SiO2-on-silicon system with (111) substrate orientation, Si atom (bonded to 4 O at 1.61 to 1.63 Å; 3.4 Å from the defect's centre; 1.7 Å into the amorphous SiO2 from the interface) at interstitial H (charge -1; 2.4 Å into the amorphous SiO2 from the interface) in a stack
functional: hybrid DFT (HSE06)
remark: one small model of the interface; a bond of the stack has broken
ground-state IAO charge of Si: 1.82 e